Calculated properties

Compound  Symmetry  Case  Method  Remark  Static dielectric constant  lab value
K3Na3O2S  Cm  -  DFT-r2SCAN  -  7.5  -
KCN (potassium cyanide)  No. 59  -  DFT (LDA)  -  4.3  KCN (Fm-3m): static permittivity 6.15 (298 K, at 2 MHz)
MgB2GeN4  No. 121  uniaxial strain ε = +2.4% along [100]  DFT-r2SCAN  -  12.0  -
Ca4PCl5  No. 12  uniaxial strain ε = -2% along [100]  DFT-r2SCAN  -  7.0  -
CdLi2I4  No. 65  -  DFT-r2SCAN  -  15.0  -
In2Si2O7 (indium pyrosilicate)  No. 227  -  r2SCAN+D3(BJ)-ATM  -  17.7  -
ZrF4 (zirconium fluoride)  No. 43  -  DFT-r2SCAN  -  9.4  -
Cu4Ca2SeS3  No. 8  -  DFT-PBEsol  doubtful  14.1  -
BiAlScLiO6  No. 146  -  DFT-PBEsol  -  15.4  -
K3H2F  Immm  at 1.5 GPa  DFT-PBEsol  -  6.4  -
Ag2Y2Se3S  No. 8  at 6 gigapascals  DFT-r2SCAN  -  14.9  -
Li3NaCl2I2  No. 5  -  DFT-r2SCAN  -  5.0  -
BaMgLi2V2O8  P-3  -  DFT-PBEsol  -  10.6  -
K5H4F  No. 166  -  DFT-r2SCAN  -  6.7  -
TiLi2N2  No. 164  uniaxial strain ε = +1.2% along [1-100]  LDA+U  -  48.3  -
Zn3BeSeTe3  No. 25  -  DFT-r2SCAN  -  10.2  -
Zr3Cd2O8  No. 12  [001] axis strained by -2.4%, remaining dimensions unchanged  DFT-PBEsol  -  17.7  -
SnLi2N2  No. 164  -  PBEsol+U  -  17.3  -
Cd2SrBr5Cl  No. 8  -  DFT-PBEsol  -  6.8  -
MgCaF4  No. 88  -  DFT-r2SCAN  -  17.7  -
SnHfSr2O6  No. 12  -  DFT-r2SCAN  -  21.5  -
LuFrSe2  No. 166  biaxial ε∥ = -0.8%, (10-10) plane  DFT-r2SCAN  -  12.0  -
CuLiNaPS4  No. 82  (001) plane strained biaxially by +1.6%, remaining dimensions unchanged  r2SCAN+D3(BJ)  -  8.8  -
Ag2CuC3N3S3  No. 8  -  DFT-PBEsol  -  5.9  -